{"compound": "PdCoFe2", "space_group": "Pmmm, orthorhombic", "method": "SevenNet-0 (machine-learned potential)", "remark": "doubtful: it relaxed to a cell whose proportions differ from the given one's by over 8%", "min. optical phonon freq. at Γ (imag. as negative) [cm^-1]": 74.79}
{"compound": "In2GaP3", "space_group": "Imm2", "system": "+1.5% uniaxial strain along [100], other dimensions held", "method": "GLLB-SC", "hole effective mass (harmonic mean over directions) [m₀]": 0.211}
{"compound": "half-Heusler ScPtSb", "space_group": "F-43m", "method": "DFT (PBEsol)", "effective mass of electrons [m₀]": 1.14}
{"compound": "FeBi2ScO6", "space_group": "R3, rhombohedral", "system": "(0001) biaxial strain, ε = -1%", "method": "r2SCAN meta-GGA", "remark": "not the ground state", "largest local magnetic moment (spin contribution) [μ_B]": 3.851}